Q: What does r2SCAN meta-GGA give for Ba2Ag2AsP (No. 187)?
A: The E_form is -0.9 eV/atom.

Q: What does PET-MAD-S 1.6+D3(BJ) (machine-learned potential) give for LiH4WNS4 (I-4)?
A: The E_form is -0.6 eV/atom.

Q: What does HSE06 hybrid DFT give for Cu3PSe4 (P-43m) (remark: without LO-TO splitting)?
A: The highest phonon wavenumber at q = 0 (without LO–TO splitting) is 379 cm-1.

Q: What does r2SCAN meta-GGA give for pyrite-type CoPS?
A: The mean atomic volume is 13 Å^3/atom.